Computed values

| formula | case | functional | remark | reaction barrier measured from the adsorbed reactant [eV] |
|---|---|---|---|---|
| reaction Si2H6* → SiH3SiH2* + H* on Ni-terminated δ-Ni2Si(100) (axes b < a < c) precovered with 2.9 PF3 per nm² | slab cell with a surface area of 1.05 nm² | optB88-vdW//rev-vdW-DF2 | the same calculation in rev-vdW-DF2 missed its lab check on clean surfaces' barriers; the layer rearranges into a higher form than its reference, and a lower one may exist; it may split as it lands | 0.04 |
| the reaction CHCHCHCHCCHCH* → CHCHCCHCH* + C2H2* on Rh(100) | - | r²SCAN+rVV10//rev-vdW-DF2 | the same calculation in rev-vdW-DF2 missed its lab check | 0.94 |
| bond scission of adsorbed CH2CH2NCH2 that gives C2H4* and CH2N* on the Al-terminated (10-11) surface of Ni2Al3 | - | rev-vdW-DF2 | this method missed its lab check | 0.95 |
| the reaction Si2Cl6* → 2 SiCl3* on Si-terminated TaSi2(10-12) precovered with 7.9 Cl per nm² | 1.53 nm² cell | r²SCAN+rVV10//rev-vdW-DF2 | the same calculation in rev-vdW-DF2 missed its lab check on clean surfaces' barriers; the surface itself rearranges; the layer rearranges into a lower form than its reference; an adsorbed state may be short-lived; the barrier may be too high, as the path starts above the reactants' lowest state; counts from the reactant's rearranged layer; the top may be too high, as its layer is in a higher form than the reactant's; may include a further rebuilding of the surface; DFT didn't follow the whole path | 2.98 |